La-doped 180° (100) domain wall (La on the Hf site) in the polar orthorhombic Pca2_1 phase of HfO₂, tetragonal mode preserved across the wall, polar layers in registry, charge state -1, defect at (0.5, 0, 0.5) in the nonpolar parent cell, one defect per 51 Å² of wall / r2SCAN+rVV10 (remark: not checked against measurements; uncorrected for its images' field, which can attract the wall) / size of its energy difference between the two domains 0.004 eV
OSiO on Si-terminated C54-TiSi₂(111) / RPBE//rev-vdW-DF2 (remark: the same calculation in rev-vdW-DF2 missed its lab check) / formation energy (against H2O(g), SiH4(g) and H2(g)) -1.29 eV